HgZnF3 (R-3c, No. 167) by SevenNet-l3i5 (machine-learned potential) -> volume 14 Å³/atom
BiCuTe2 (R-3m, No. 166), pressurized to 6 GPa by DFT-r2SCAN -> volume 25 Å³/atom
BaPI (Cc), +2.4% biaxial strain in the (010) plane by DFT-PBE -> volume 38 Å³/atom
Ge3SiO8 (C2, No. 5) by HSE06@PBE -> calculated smallest direct gap 5.494 eV